Compound, Case, Theory, Remark, Total electron ionization cross section at 200 eV [Å²], Total electron ionization cross section at 500 eV [Å²], Total electron ionization cross section at 1000 eV [Å²]
gaseous ReO3F, name: fluorotrioxorhenium, binary-encounter-Bethe (BEB) theory on Hartree-Fock orbitals with an ωB97M-V threshold, not checked against measurements; Hartree-Fock's electronic state may differ from DFT's, 7.14, 4.66, 2.95
gaseous SnF4(OMe2), name: (dimethyl ether)tetrafluorotin, binary-encounter-Bethe (BEB) theory on Hartree-Fock orbitals with an ωB97M-V threshold, not checked against measurements, 11.3, 7.24, 4.55
gaseous GaF(OH)2, name: fluorodihydroxogallium, binary-encounter-Bethe (BEB) theory on Hartree-Fock orbitals with an ωB97M-V threshold, not checked against measurements, 6.22, 4.18, 2.71
gaseous ScF3, name: scandium trifluoride, binary-encounter-Bethe (BEB) theory on Hartree-Fock orbitals with an ωB97M-V threshold, not checked against measurements; Hartree-Fock's electronic state may differ from DFT's, 5.37, 3.62, 2.32
gaseous CHF2CHF2, "name: 1,1,2,2-tetrafluoroethane", binary-encounter-Bethe (BEB) theory on Hartree-Fock orbitals with an ωB97M-V threshold, not checked against measurements; its ionization threshold is unsure, 6.75, 4.51, 2.89
gaseous CO2, name: carbon dioxide, binary-encounter-Bethe (BEB) theory on Hartree-Fock orbitals with an ωB97M-V threshold, not checked against measurements, 3.36, 2.16, 1.36
gaseous HfF4(NCMe), name: (acetonitrile)tetrafluorohafnium, binary-encounter-Bethe (BEB) theory on Hartree-Fock orbitals with an ωB97M-V threshold, not checked against measurements; its ionization threshold is unsure; Hartree-Fock's electronic state may differ from DFT's, 11.0, 7.14, 4.51
gaseous BF3(OH2), name: aquatrifluoroboron, binary-encounter-Bethe (BEB) theory on Hartree-Fock orbitals with an ωB97M-V threshold, not checked against measurements; its ionization threshold is unsure, 5.89, 3.94, 2.52
gaseous SeOF3, name: trifluorooxoselenium, binary-encounter-Bethe (BEB) theory on Hartree-Fock orbitals with an ωB97M-V threshold, not checked against measurements, 6.10, 4.04, 2.57
gaseous O2, name: oxygen, binary-encounter-Bethe (BEB) theory on Hartree-Fock orbitals with an ωB97M-V threshold, not checked against measurements; its ionization threshold is unsure, 2.42, 1.58, 1.00
gaseous B(O)Me, name: methyloxoboron, binary-encounter-Bethe (BEB) theory on Hartree-Fock orbitals with an ωB97M-V threshold, not checked against measurements, 4.64, 2.81, 1.72
gaseous POF3, name: phosphoryl fluoride, binary-encounter-Bethe (BEB) theory on Hartree-Fock orbitals with an ωB97M-V threshold, not checked against measurements, 5.65, 3.76, 2.41
gaseous BOF, name: fluorooxoboron, binary-encounter-Bethe (BEB) theory on Hartree-Fock orbitals with an ωB97M-V threshold, not checked against measurements, 3.36, 2.17, 1.37
gaseous BrF5, name: bromine pentafluoride, binary-encounter-Bethe (BEB) theory on Hartree-Fock orbitals with an ωB97M-V threshold, not checked against measurements, 7.00, 4.74, 3.05
gaseous NbF3Cl2, name: dichlorotrifluoroniobium, binary-encounter-Bethe (BEB) theory on Hartree-Fock orbitals with an ωB97M-V threshold, not checked against measurements; Hartree-Fock's electronic state may differ from DFT's, 9.84, 6.18, 3.86
gaseous RuOF4, name: tetrafluorooxoruthenium, binary-encounter-Bethe (BEB) theory on Hartree-Fock orbitals with an ωB97M-V threshold, not checked against measurements; its ionization threshold is unsure; Hartree-Fock's electronic state may differ from DFT's, 7.80, 5.30, 3.42